DFT results

We ran HSE on a regular As–As bond with an extra O near the interface of As-terminated GaAs(001) capped by Al$_{2}$O$_{3}$ (top interface Al$_{2}$O$_{3}$/GaAs(001) with As termination, no. 1, 1.0 Å on the GaAs side) (remark: one site in one model; one charge is only metastable; the passivant doesn't stay bonded at the defect; the defect moves or rebonds away from this site; includes a wider rearrangement of the stack; this method missed its lab check) and found that its +2/0 CTL relative to the GaAs VBM is -0.18 eV and its +1/0 CTL relative to the GaAs VBM is -0.79 eV.
When a defect pair of oxygen substituting for carbon and antisite silicon on the carbon sublattice in 4H-silicon carbide (lowest-energy structure taken separately for each charge) is calculated with DD-r2SCAN (remark: its two charges lie on unlike sites or axes; not checked against measurements), the (+2/0) transition level above the valence band is 1.71 eV, the pressure dependence of the (+2/0) level above E$_{V}$, d(E$_{T}$ − E$_{V}$)/dP is 7 meV/GPa and the rate of change with pressure of E$_{C}$ − E$_{T}$ for the (+2/0) level is -4 meV/GPa.